Simulation summary

Formula  Space group  Case  Functional  ¹³C Fermi contact term a [MHz]  ¹³C anisotropic hyperfine parameter b (A∥ = a + 2b) [MHz]  Spin-up minus spin-down electron count in the atom's Voronoi cell [electrons]
4H-silicon carbide  P6$_3$mc  vacancy-As pair (V$_{Si}$–As$_{Si}$), 4H polytype, charge -2, spin 1/2, on the quasi-cubic site of Si and the quasi-cubic site of Si, about C1 symmetry, nucleus: C with 4 Si at 1.87 to 1.91 Å, 2.92 Å from the atom with the most spin  PBEsol on HSE06 geometries  13.7  3.10  0.030